Simulation summary

Q: What does DFT-HSE06 give for the (100) facet of Bi2CaF8 (I4/mmm, tetragonal) (8.4 Å slab)?
A: The ionization energy is 9.28 eV.